First-principles data

crystal  system  functional  remark  ¹⁷O quadrupole coupling C_Q (eQV_zz/h) [MHz]  electric-field-gradient (EFG) asymmetry η
amorphous form of InGaZnO$_{4}$  O atom (bonded to 1 In, 1 Ga and 1 Zn; 3.53 Å from the defect) at interstitial H (charge -1; as H on metal; nearest metals Zn at 1.6 Å, Zn at 1.8 Å, In at 2.7 Å, In at 2.7 Å and Zn at 3.2 Å)  r2SCAN  such values missed their lab check; a learned potential made the glass; usually not the lowest form at this charge; includes a lasting rearrangement of the glass; the sign means little, as η is near 1  4.03  0.95